Calculated properties

| Formula | Space group | System | Theory | Remark | Result |
|---|---|---|---|---|---|
| NaCl-type GaN with 8.33% Mg and 8.33% Hf substitution on the cation sublattice | - | zero pressure, one Ga$_{40}$Mg$_{4}$Hf$_{4}$N$_{48}$ SQS | r2SCAN+rVV10 | - | effective coordination number of nitrogen 5.9; average bond length of N 2.124 Å |
| subsurface interstitial B under the Ru/Si-terminated CsCl-type RuSi(110) surface | - | 1.4 B atoms/nm², lowest-energy site 2.15–4.3 Å below the surface | r2SCAN+rVV10 on rescaled rev-vdW-DF2 geometries | the same calculation in rev-vdW-DF2 missed its lab check on pure metals | solution energy of boron with respect to gaseous BH$_{3}$ less 3/2 H$_{2}$ (exothermic negative) 1.07 eV; energy relative to adsorbed B 1.01 eV |
| dipolar dissociation (DD) channel e⁻ + NiFCl → Cl⁻ + [NiF]⁺ + e⁻ (gas phase) | - | - | ωB97M-V//ωB97X-D3(BJ) | not checked against measurements | 0 K thermochemical limit for the reaction 9.77 eV |
| amorphous In-Ga oxide (In:Ga = 3:1) | - | In atom (bonded to 5 O at 2.05 to 2.20 Å), defect-free, quenched sample 3 | r2SCAN meta-GGA | such values missed their lab check, which had only other elements; a learned potential made the glass | indium-115 quadrupolar coupling C_Q -255 MHz; asymmetry parameter η of the electric field gradient tensor 0.13 |
| reaction 2 Ni(CH2CHCH2)Cp(g) + SiHCl3(g) + 3/5 H2(g) → Ni2Si(s) + 16/5 CpH(g) + 3 HCl(g) | - | - | ωB97M(2) with measured sublimation enthalpies and rev-vdW-DF2's formation energy of the solid | the same calculation in ωB97M-V missed its lab check | ΔH(298 K) of reaction 2.77 eV |
| Al* + TiI₄* → AlI* + TiI₃* on Al-terminated Al₃Ti(110) | - | - | rev-vdW-DF2 | this method puts whole depositions too far uphill | reaction energy relative to isolated adsorbed species, without coadsorbate interactions -0.24 eV |
| WO3 | P21/c | interstitial Li, in the growth that favours it most, with chemical potentials relative to the elements of -2.71 eV for Li | r2SCAN with HSE06 band edges + a hydrogenic model with r2SCAN's band mass | a lower state may be missing; not checked against measurements | formation energy in the 0 charge state with the Fermi level at the valence band maximum 0.43 eV |
| the reaction Ir(cyclo[CCH2CH2CHCHCH2CH2CH])* → Ir* + cyclo[CCH2CH2CHCHCH2CH2CH]* on Ir(111) precovered with 3.9 O per nm² | - | 1.03 nm² cell | r2SCAN+rVV10//rev-vdW-DF2 | this method puts whole depositions too far uphill | reaction energy relative to isolated adsorbed species, without coadsorbate interactions 0.78 eV |